Simulation summary

formula & case & theory & result \\
\hline
gallium nitride (GaN) & complex of a P-on-N substitution and a Mn-on-Ga substitution, charge +1, spin 3/2, about Cs symmetry, nucleus: Ga with 4 N at 1.92 to 1.99 Å, 2.92 Å from the atom with the most spin & HSE06 & ⁶⁹Ga quadrupole coupling constant 18.2 MHz; EFG asymmetry parameter η 0.50; spin-up minus spin-down electron count in the atom's Voronoi cell 0.004 electrons; PAW-sphere s spin population of the atom 0.003 electrons; PAW-sphere p spin population of the atom 0.003 electrons \\
monoclinic gallium oxide & complex of a Si-on-Ga substitution and a Li-on-Ga substitution, charge 0, spin 1/2, on the Ga site with 4 O at a mean 1.84 Å and the Ga site with 4 O at a mean 1.84 Å, about C1 symmetry, nucleus: Ga with 4 O at 1.81 to 1.89 Å, 1.89 Å from the atom with the most spin & DD-PBE0 on HSE06 geometries & ⁶⁹Ga quadrupole coupling constant -25.0 MHz; spin-up minus spin-down electron count in the atom's Voronoi cell -0.006 electrons \\